DFT results

Q: What does ωB97M-V//ωB97X-D3(BJ) give for gaseous Rh(PF3)2⁺ (singlet, cation of: bis(trifluorophosphine)rhodium)?
A: The ΔE(singlet → triplet) excluding zero-point energy is 0.46 eV.

Q: What does r²SCAN give for an Ar interstitial defect in Rh (Fm-3m, no. 225) (argon pressure of 1 bar, provided no compound is formed) (remark: not checked against measurements; the small cell strains the interstitial, raising its energy)?
A: The log₁₀ ceq (dissolved Ar atoms per host atom, T = 100 °C) is -175.2, the log₁₀ ceq (dissolved Ar atoms per host atom, T = 400 °C) is -100.3 and the log₁₀ ceq (dissolved Ar atoms per host atom, T = 800 °C) is -65.5.